First-principles data

mBEEF run on Ti3Cu2Ga (P4/mmm), (110) surface, 7.9 Å film finished: E_vac − EF = 4.03 eV
optPBE-vdW run on Al3V5 (100) surface (I-4m2), d_slab = 9.2 Å finished: E_vac − EF = 4.62 eV
HSE12s run on GaMgSrGe2 (100) surface (I-4m2), d_slab = 6.5 Å finished: E_vac − EF = 3.78 eV
r2SCAN run on Zn3CuNb2 (10-10) surface (P63/mmc), d_slab = 13.0 Å finished: E_vac − EF = 3.85 eV